Calculated properties

M'-gadolinium tantalate, niobium atom occupying a tantalum lattice site, 1 out of 4
functional: SOGGA
remark: doubtful: it includes the strain energy of another functional's geometry
substitution energy E_sub: 0.42 eV

ordered In₀.₂₅Ga₀.₂₅Al₀.₅N (I-42m), neutral indium-on-aluminum antisite, 40-atom supercell, referenced to the pure elements
functional: vdW-DF3-opt2
formation energy: 3.25 eV

Sc3Te4 (Pbam), neutral Sc vacancy (site 2 of 2), 28-atom cell
functional: DFT (r2SCAN)
DOS within ~0.4 eV of E_F: 0.159 states/eV per atom

hafnium tin platinum selenide (HfSn₂PtSe₈) (P3m1), niobium atom occupying a tin lattice site (site 1 of 2), 1 out of 6
functional: DFT-LDA
remark: doubtful: it includes the strain energy of another functional's geometry
substitution energy E_sub: -1.13 eV

rubidium sodium rhenium oxide (RbNa₂ReO₄) (I-4)
functional: SCAN+rVV10
remark: doubtful
conduction-band effective mass: 3.40 m₀

Sr8AuAs5 (I-4)
functional: DSH
theoretical largest energy gap near the Fermi level: 1.650 eV
theoretical ε(lowest unoccupied) − ε(highest occupied): 1.650 eV

Nb-Pt-Pd compound NbPt₂Pd₆ (C2/m), (001)-oriented surface, d_slab = 5.9 Å
functional: r2SCAN+D3(BJ)
DOS within ~0.2 eV of E_F: 0.903 states/eV per atom

Sc-Hf-Ir compound Sc₂HfIr₃ (P4/mmm), (110)-oriented surface, d_slab = 8.8 Å
functional: vdW-DF-cx
remark: doubtful
DOS within ~0.2 eV of E_F: 0.699 states/eV per atom

epsilon-iron monosilicide (P2₁3), tin atom occupying an iron lattice site, dopant: Sn, 6.25%
functional: DFT (PBEsol)
cell spin magnetic moment: 2 μB
maximum spin magnetic moment on a single atom: 0.358 μB

calcium cadmium iodide (CaCdI₄) (C2/m), two-dimensional structure, 2-layer stack
functional: HSE06+D3
remark: doubtful
conduction-band effective mass: 0.44 m₀

TaW6Al (P4/mmm), neutral W vacancy (site 1 of 3), 32-atom cell
functional: DFT (r2SCAN)
mean radial displacement of the defect's first coordination shell (positive outward): -0.067 Å
greatest distance moved by any host atom: 0.204 Å

rhombohedral antimony(III) telluride (R-3m), rhenium atom occupying an antimony lattice site, 1 out of 14
functional: optB86b-vdW
cell spin magnetic moment: 1.922 μB
maximum spin magnetic moment on a single atom: 1.045 μB

Mo₃VS₅Se₃ (P3m1)
functional: DFT (r2SCAN)
DOS within ~0.4 eV of E_F: 0.102 states/eV per atom
spin polarization ratio near the Fermi energy: -46.19 %
maximum spin magnetic moment on a single atom: 0.952 μB

(001)-oriented Au₂GeSb surface (Pmmn), d_slab = 14.8 Å
functional: hybrid DFT (HSE06)
remark: doubtful
workfunction: 4.69 eV

W-Ru-Ni compound WRuNi₂ (I4/mmm)
functional: MACE-MPA-0 (machine-learned potential)
single-crystal elastic constant C44: 158.1 GPa
Hill-averaged Poisson ratio: 0.333
longitudinal wave velocity of the polycrystalline aggregate: 5.686 km s⁻¹
transverse acoustic velocity v_T in polycrystalline form: 2.843 km s⁻¹
Debye temperature derived from elastic moduli: 406.7 K

rubidium calcium zinc sulfide (Rb₂CaZn₂S₄) (C2/m), (010)-oriented surface, d_slab = 5.9 Å
functional: hybrid DFT (HSE06)
theoretical E_g (direct): 1.687 eV